{"formula": "monoclinic BGa3N4", "sg": "Cm", "case": "(10-1)-oriented surface", "xc": "r²SCAN", "surface energy [J m-2]": 1.6}
{"formula": "monoclinic CoNi2S2Sn2", "sg": "C2/m", "xc": "r²SCAN", "bulk modulus B [GPa]": 87}
{"formula": "Cs2BaSrI6", "sg": "P21/c", "xc": "r²SCAN", "theoretical bandgap energy [eV]": 4.8}
{"formula": "orthorhombic AuO4Ta", "sg": "Cmmm", "xc": "r²SCAN", "enthalpy of formation [eV/atom]": -1.7}